Simulation summary

HSE06 hybrid DFT run on alpha-quartz SiO2 in P3221, Hg on Si's site, charge +1, spin 3/2, about C1 symmetry, nucleus: O with 1 Si at 1.62 Å and 1 Hg at 1.93 Å, 2.97 Å from the atom with the most spin (remark: a lower, rearranged state exists; the ground state is unsure) finished: net p spin on the atom (in its PAW sphere) = 0.107 electrons
HSE06 hybrid DFT run on alpha-Al2O3 in R-3c, Y on Al's site next to Y on Al's site, charge -1, spin 1/2, about C1 symmetry, nucleus: O with 4 Al at 1.91 to 2.06 Å, 3.05 Å from the atom with the most spin finished: net p spin on the atom (in its PAW sphere) = 0.002 electrons
HSE06 hybrid DFT run on m-ZrO2, substitutional Co impurity at the Zr site (Co_Zr), charge +2, spin 5/2, about C1 symmetry, nucleus: O with 1 Co at 1.99 Å and 3 Zr at 2.22 to 2.67 Å, 1.99 Å from the atom with the most spin (remark: a lower, rearranged state exists; the ground state is unsure) finished: net p spin on the atom (in its PAW sphere) = 0.076 electrons
HSE06 hybrid DFT run on beta-Ga2O3, Be–Al defect pair (Be_Ga–Al_Ga), charge +1, spin 1, on the Ga site with 4 O at a mean 1.84 Å and the Ga site with 6 O at a mean 2.00 Å, about C1 symmetry, nucleus: O with 3 Ga at 1.87 to 1.98 Å, 4.65 Å from the atom with the most spin finished: net p spin on the atom (in its PAW sphere) = 0.187 electrons
HSE06 hybrid DFT run on Si2N2O in Cmc21, Al on Si's site next to B on Si's site, charge -1, spin 1/2, about C1 symmetry, nucleus: N with 3 Si at 1.72 to 1.74 Å, 2.85 Å from the atom with the most spin finished: net p spin on the atom (in its PAW sphere) = 0.019 electrons